First-principles data

## PbZn5Se6 [No. 156]
SevenNet-0 (machine-learned potential) results
min. optical phonon freq. at Γ (imag. as negative): 16.37 cm^-1

## WAl2 [No. 181], under 4 GPa pressure
r2SCAN results
relative volume change: -2.219 %

## PbZnS2O8 [No. 147]
r2SCAN results
average volume per atom: 13 Å³/atom

## Co9Cu5 [No. 38]
MEAM (force field) results
K0: 171 GPa

## ordered YZrSe1.5S1.5 [No. 6]
r2SCAN+SOC results
formation energy per atom: -1.9 eV/atom

## ordered Sn0.5Ge0.5S0.5Se0.5 [No. 10]
MS-B86bl results
average volume per atom: 23 Å³/atom

## Ni2GeS4 [Fd-3m], -3% biaxial strain in the (001) plane
r2SCAN+SOC results
average volume per atom: 17 Å³/atom

## C2H5Cl [P21/c], at 1 GPa
r2SCAN+D3(BJ) results
remark: without LO-TO splitting
top zone-centre optical mode: 3180 cm^-1

## Li2CaAsP [No. 8]
rev-vdW-DF2 results
remark: doubtful: it includes the strain energy of another functional's geometry
formation energy per atom: -0.9 eV/atom

## C7H10O5 [No. 4], under 1.5 GPa pressure
r2SCAN+D3(BJ) results
maximum first-shell bond length around oxygen: 1.473 Å
relative volume change: -8.277 %

## Ag2CoSnS4 [No. 82], (001) plane strained biaxially by +0.5%
HSE06 results
magnetic moment: 0.0 μB/atom

## Cs2RhCl5 [No. 123]
AM05 results
remark: doubtful: it includes the strain energy of another functional's geometry
formation energy per atom: -1.3 eV/atom

## Hf4C2AsSe [No. 187], (0001) plane strained biaxially by -0.75%
v2-sregTM results
mean density of states in a window of roughly ±0.2 eV centred on EF: 0.311 states/eV per atom

## YAgPb [No. 194]
r2SCAN results
mean density of states in a window of roughly ±0.2 eV centred on EF: 0.368 states/eV per atom

## Sc2MoS [No. 166]
r2SCAN results
formation energy per atom: -0.8 eV/atom

## TiCu2Al [No. 225]
RPA@r2SCAN results
formation energy per atom: -0.3 eV/atom

## Cu2RhAl3 [No. 123]
BEEF-vdW results
mean density of states in a window of roughly ±0.2 eV centred on EF: 0.360 states/eV per atom

## Pb2GeSiP4 [I-4]
HSE12s results
theoretical energy band gap: 0.3 eV

## ordered SrHf0.5Ti0.5O3 [No. 123], under 2.5 GPa pressure
HSE06 results
lattice parameter a: 4.002 Å
c lattice constant: 7.934 Å
crystal density: 6.503 g/cm^3
average nearest-neighbor distance: 2.122 Å
shortest Sr nearest-neighbour distance: 2.753 Å
maximum first-shell bond length around strontium: 2.884 Å

## C5H5BrIN [No. 11]
PET-MAD-S 1.6+D3(BJ) (machine-learned potential) results
remark: without LO-TO splitting
top zone-centre optical mode: 3220 cm^-1

## BeCdSnSiP4 [No. 82]
HSE06 results
lattice parameter a: 5.458 Å
c lattice constant: 11.08 Å
crystal density: 3.945 g/cm^3
average nearest-neighbor distance: 2.311 Å

## CoPd2PtTe6 [No. 148], under 0.5 GPa pressure
HSE06 results
average volume per atom: 23 Å³/atom

## LuInAl2O6 [No. 123]
rev-vdW-DF2 results
formation energy per atom: -2.7 eV/atom

## TiVCr2N4 [No. 25]
PBEsol results
remark: doubtful
mean density of states in a window of roughly ±0.2 eV centred on EF: 0.446 states/eV per atom
spin polarization around the Fermi energy: -45.54 %
largest single-site spin moment (m_max): 2.174 μ_B